r²SCAN predicts that TaMg2O4 in I41/amd has a volume of 10.9 Å³/atom.
r²SCAN gives NbCoSr3N4 in Pnna a density of 5.24 g/cm³, an energy above competing phases of 130 meV/atom and a cohesive energy of 4.90 eV/atom.
r²SCAN gives NiCuF7 in P-1 a density of 3.64 g/cm³ and a cohesive energy of 3.19 eV/atom.
r²SCAN predicts that IrCa3O5 in C2/m has a largest atomic moment of 0.52 μB, a magnetisation of 0.00 T and a lead of parallel spins over the best other order of -6 meV per magnetic atom.
r²SCAN predicts that Sn2ZnAgTa2TiGe in P4 (remark: the magnetic order is undecided) has a net magnetic moment of 0.01 μB/atom.
r²SCAN predicts that VN (10-10) in P63/mmc has a surface energy of 2.47 J/m2.
r²SCAN gives Ni26La3 (01-12) in P-3m1 a surface energy of 1.99 J/m2.
r²SCAN predicts that PtPd4Zr in Cmmm has a formation energy of -0.67 eV/atom.
spin-polarised G0W0 from r2SCAN (with r2SCAN+U's spin-orbit coupling added) predicts that FeKSiO4 in Cc (start: r²SCAN) has a band gap by G0W0 from r2SCAN with spin-orbit coupling of 5.23 eV, a splitting of the conduction edge between the spins by G0W0 from r2SCAN with spin-orbit coupling of 0.00 eV and a margin from the conduction edge up to the lowest empty d level by G0W0 from r2SCAN with spin-orbit coupling of 0.00 eV.
r2SCAN+rVV10 gives InRhSb2 in P1 a net magnetic moment of 0.00 μB/atom.
r²SCAN gives MnCuF4 in P21/c a volume of 12.2 Å³/atom.
r2SCAN+rVV10 predicts that WSnO5 in P-1 has a calculated least direct gap of 2.08 eV.
r2SCAN+rVV10 predicts that Sn2VO6B in P21 has a formation energy of -2.15 eV/atom.
r²SCAN gives Fe6Ta2C in I4/mmm a formation energy of -0.07 eV/atom.
r2SCAN+rVV10 gives SnSi2O5 in I41/amd a calculated least direct gap of 2.63 eV.
r2SCAN+rVV10 predicts that TiMg3ScSb4 in P63/mmc has a formation energy of -0.52 eV/atom.